DFT results

We ran PET-OMAD-S (machine-learned potential) on PbGe3 (lead germanide) (P3m1) and found that its ΔHf is 0.2 eV atom⁻¹.